First-principles data

monoclinic GaAl₃N₂P₂ [Pm, No. 6] by DFT (r2SCAN) → lattice parameter a 5.672 Å, lattice constant b 3.466 Å, cell length c 6.056 Å, calculated density 3.356 g/cm3, average nearest-neighbor distance 2.032 Å, lattice angle β of the conventional cell 90.49 °
orthorhombic PtTe₅ [Cmmm, No. 65], at 4.5 GPa by r2SCAN+rVV10 → lattice parameter a 3.941 Å, lattice constant b 13.99 Å, cell length c 5.890 Å, calculated density 8.516 g/cm3, average nearest-neighbor distance 2.819 Å, shortest Te–neighbor distance in the first coordination shell 2.671 Å